Simulation summary

OCH₃-terminated α-cristobalite SiO₂(101) at 4.9 OCH₃ nm⁻², etch step (*O)3Si(OCH3) + H2O(g) → (*O)3Si(OH) + CH3OH(g) (H2O replacing OCH3), 1.63 nm² cell by HSE06-D3(BJ)//r2SCAN+rVV10 with a CCSD(T) cluster correction (remark: r2SCAN+rVV10 missed its lab check on barriers) => activation barrier relative to the adsorbed reactants 1.67 eV, transition-state energy relative to the separated reactants 1.27 eV, reverse activation energy relative to the adsorbed products 1.44 eV
Ge(100)-(2×1), with one H on each dimer atom, reaction Ge-H* + SiH2Cl2 → Ge-SiH2Cl* + HCl (ligand exchange on a hydrogen-ended surface), 1.28 nm² cell by ωB97M-V//r2SCAN+rVV10 with a CCSD(T) cluster correction (remark: not checked against measurements) => activation barrier relative to the adsorbed state 1.96 eV, transition-state energy relative to the separated reactants 1.60 eV, reverse activation energy from the adsorbed products 1.39 eV, effective energy barrier including the desorption step (largest climb from any state to any later state) 1.96 eV